HSE06 hybrid DFT predicts that the Sr2Ag(110) surface (C2/m) (12.0 Å thick) has an electron work function of 2.5 eV.
r2SCAN+D3(BJ) gives a nanosheet of bismuth(III) bromide (P21/c) (1-layer-thick film) an energy of cleavage of 0.2 J m⁻².
DFT (PBEsol) predicts that Cs3RbCd2Sn2Te8 (P222) has a ΔHf of -0.6 eV/atom.
HSE06 hybrid DFT gives CuNi3Al6 (Amm2) a computed band-gap energy of 0.0 eV.
r2SCAN meta-GGA gives the TiRuO3(100) surface (P21/m) (10.4 Å thick) an ionisation energy of 5.6 eV.
DFT (PBEsol) gives vanadium on the antimony site (3-fold site) in stibnite antimony(III) sulfide (1 out of 16) (remark: doubtful: it includes the strain energy of another functional's geometry) a substitutional energy of -0.8 eV.
rev-vdW-DF2 predicts that TaPd3 (Pmmn) has a mean density of states in a window of roughly ±0.2 eV centred on EF of 0.523 states/eV per atom.
DFT (PBEsol) gives Ta substituting for Sc (3-fold site) in Sc4InN3 (P63/mmc) (1 in 24) (remark: doubtful) a substitutional energy of 1.2 eV.
DFT (PBEsol) gives the (100) surface of AuAsTe (C2/m) (11.8 Å film) an electron work function of 4.6 eV.
DFT-LDA predicts that the hcp hafnium metal(0001) surface (P63/mmc) (15.0 Å thick) has an electron work function of 4.6 eV. In the lab, Hf (hcp, P63/mmc) shows a work function of 3.9 eV (photoemission).
HSE06 hybrid DFT predicts that La_{Sr} in SrPt4P6 (C2/c) (1 out of 4) has a substitutional energy of -0.3 eV.
r2SCAN+D3(BJ) gives the Sc4CN(010) surface (C2/m) (6.5 Å thick) an electron work function of 3.1 eV.